DFT results

MoP, (10-10)-cut slab, about 14 Å thick; PBEsol; density of electronic states g(E) within roughly 0.2 eV on either side of the Fermi level: 0.533 states/eV per atom
Ta2O5 (Pmmn), (100) surface plane, 3.8 Å film; HSE06@PBE; calculated band gap Eg: 4.8 eV [lab value: Ta2O5 (phase not stated): band gap 4.0 eV (n-type)]
InAl3O6 (R3); GW (G0W0@PBE); calculated band gap Eg: 5.6 eV
GaAl2As3 (Imm2), (010) surface, 12.1 Å film; r²SCAN; conduction band minimum below the vacuum level: 4.1 eV
NbSe2 (P63/mmc), sheet, 1 layer; PBE+D3(BJ); formation energy: -0.7 eV atom⁻¹
fcc Ag, (110) surface plane, 8.8 Å film; PBEsol; density of electronic states g(E) within roughly 0.2 eV on either side of the Fermi level: 0.295 states/eV per atom
GaAl5 (C2/m), (100) surface plane, 18.1 Å film; r²SCAN; work function Φ: 4.3 eV
ScAlO3 (R3c); r²SCAN (remark: doubtful); electron effective mass m*: 2.63 m_0
zinc-blende GaN (F-43m), (110) surface plane, 9.5 Å film; PBE0@PBE; conduction band minimum below the vacuum level: 3.5 eV [lab value: GaN (P63mc): electron affinity 4.1 eV]
MnFe2Ni3 (Pmmm); PBE (remark: doubtful: it includes the strain energy of another functional's geometry); formation energy: 0.0 eV atom⁻¹
HfBiZn (P4/mmm), (110) surface, 6.8 Å film; r²SCAN (remark: doubtful: the cells may differ in a second way, such as a distortion that only some of them made, so their differences needn't come from the stated change); work function Φ: 4.4 eV
In2GaAlN4 (P3m1), Cd substituting for Al, 1 in 4; SevenNet-0 (machine-learned potential); substitution energy: 4.0 eV